First-principles data

Ta5Ru, slab cut parallel to the (010) plane, roughly 14 Å in thickness, a {110} face of the cubic parent, outermost tantalum substituted with hafnium by MS-B86bl -> density of states within about 0.2 eV of the Fermi energy 1.171 states/eV per atom
SrIr2As2 [I4/mmm] by HSE06 hybrid DFT -> density of states within about 0.2 eV of the Fermi energy 0.341 states/eV per atom
Sc4Au3In(11-20) [R-3m], slab thickness = 12.0 Å by r2SCAN meta-GGA -> density of states within about 0.2 eV of the Fermi energy 0.752 states/eV per atom
Pd2AgSn4(10-11) [R-3m], slab thickness = 7.5 Å by DFT (PBEsol) -> density of states within about 0.2 eV of the Fermi energy 0.364 states/eV per atom
Hf2RuSi2(010) [C2/m], slab thickness = 4.0 Å by optB88-vdW -> density of states within about 0.2 eV of the Fermi energy 0.793 states/eV per atom
Sc3IrRh2Sn3 [P-62m], (10-10) surface, 12.8 Å film by DFT (PBEsol) -> density of states within about 0.2 eV of the Fermi energy 0.683 states/eV per atom
Sr2Au2Sb [Immm] by r²SCAN+SOC -> density of states within about 0.2 eV of the Fermi energy 0.419 states/eV per atom
BaIr8P4(110) [I4/m], slab thickness = 14.6 Å by r²SCAN+SOC -> density of states within about 0.2 eV of the Fermi energy 0.379 states/eV per atom
Co3Pd3Ni [R3m] by vdW-DF2 -> density of states within about 0.2 eV of the Fermi energy 1.249 states/eV per atom, spin polarisation near the Fermi level -70.51 %, maximum local spin moment 1.775 μB
CaCo2P2 [P4/nmm], (100) surface, 11.5 Å film by r2SCAN meta-GGA -> density of states within about 0.2 eV of the Fermi energy 0.585 states/eV per atom
Mg2YIn3 [Cmmm] by r2SCAN meta-GGA -> density of states within about 0.2 eV of the Fermi energy 0.397 states/eV per atom
Ru2CoNi2Al5(110) [P4mm], slab thickness = 6.2 Å by HSE06 hybrid DFT -> density of states within about 0.2 eV of the Fermi energy 0.316 states/eV per atom
Pd3Au2Al(010) [Cmmm], slab thickness = 6.2 Å by DFT (PBEsol) -> density of states within about 0.2 eV of the Fermi energy 0.319 states/eV per atom
Y3InS(100) [Cmcm], slab thickness = 5.8 Å by DFT (PBEsol) -> density of states within about 0.2 eV of the Fermi energy 0.983 states/eV per atom
Mg2NiAg(110) [P4/mmm], slab thickness = 10.8 Å by DFT (PBEsol) -> density of states within about 0.2 eV of the Fermi energy 0.463 states/eV per atom
Ta3Ru4Al [P4/mmm], (110) surface, 8.6 Å film by HSE06 hybrid DFT -> density of states within about 0.2 eV of the Fermi energy 0.406 states/eV per atom
Au5Ag(100) [Cmmm], slab thickness = 12.4 Å by DFT (PBEsol) -> density of states within about 0.2 eV of the Fermi energy 0.273 states/eV per atom
Zr2MoSi6 [C222] by HISS+SOC -> density of states within about 0.2 eV of the Fermi energy 0.193 states/eV per atom
Sr2PdAg, (110) film, about 13 Å thick, with Au for the outermost Ag by r2SCAN meta-GGA (remark: doubtful) -> density of states within about 0.2 eV of the Fermi energy 0.528 states/eV per atom
TaNb9(101) [P4/mmm], slab thickness = 12.8 Å by DFT (PBEsol) -> density of states within about 0.2 eV of the Fermi energy 1.164 states/eV per atom
CoNi3Cu2 [P-3m1], (0001) surface, 6.1 Å film by HSE06 hybrid DFT -> density of states within about 0.2 eV of the Fermi energy 0.208 states/eV per atom, spin polarisation near the Fermi level -14.19 %, maximum local spin moment 2.146 μB
ZrSe2 [P-6m2], 2D slab, 5-layer stack by DFT-LDA -> density of states within about 0.2 eV of the Fermi energy 0.357 states/eV per atom
Zr5Mo(110) [P4/mmm], slab thickness = 4.7 Å by r²SCAN+SOC -> density of states within about 0.2 eV of the Fermi energy 1.250 states/eV per atom
RuIr2Co [I4/mmm] by vdW-DF2 -> density of states within about 0.2 eV of the Fermi energy 1.290 states/eV per atom, average Fermi velocity 4.127 10⁵ m/s